ordered MgTe0.8Se0.2 (space group P3m1) was studied in r2SCAN and r2SCAN+rVV10, where its largest Pockels coefficient equals 0.58 pm/V, its largest n3r equals 6.19 pm/V and its largest n3r over the permittivity along the field equals 0.85 pm/V. Within DFT-r2SCAN, Ag1 Al1 Ge1 S4 (space group I-4) is found to have a largest Pockels coefficient of 4.13 pm/V, a largest n3r of 50.1 pm/V and a largest n3r over the permittivity along the field of 6.48 pm/V. Ga2 Mg3 Se6 (space group R3) was studied in r2SCAN and r2SCAN+rVV10, where its largest Pockels coefficient equals 2.59 pm/V, its largest n3r equals 31.2 pm/V and its largest n3r over the permittivity along the field equals 3.88 pm/V. Within r2SCAN and r2SCAN+rVV10, ordered CdSe0.25S0.75 (space group R3m) is found to have a largest Pockels coefficient of 3.90 pm/V, a largest n3r of 53.5 pm/V and a largest n3r over the permittivity along the field of 5.84 pm/V. Within r2SCAN and r2SCAN+rVV10, BaSr3Sb2O (space group I4mm) is found to have a largest Pockels coefficient of 3.29 pm/V, a largest n3r of 61.0 pm/V and a largest n3r over the permittivity along the field of 3.74 pm/V. HfW2O8 (space group P213) was studied in DFT-r2SCAN, where its largest Pockels coefficient equals 0.29 pm/V, its largest n3r equals 1.77 pm/V, its largest n3r over the permittivity along the field equals 0.17 pm/V and its refractive index equals 1.819. Al1 N1 O2 Zn2 (space group Cmc21) was studied in DFT-r2SCAN, where its largest Pockels coefficient equals 1.64 pm/V, its largest n3r equals 14.0 pm/V and its largest n3r over the permittivity along the field equals 1.38 pm/V. Ca1 Hf1 O3 (space group P4mm) was studied in DFT-r2SCAN, where its largest Pockels coefficient equals 17.0 pm/V, its largest n3r equals 129 pm/V and its largest n3r over the permittivity along the field equals 3.91 pm/V.